Crystal	Symmetry	Method	Highest LO frequency of the IR-active modes [cm-1]
AgCrSnS3	Cmcm	r²SCAN and PBEsol+U	357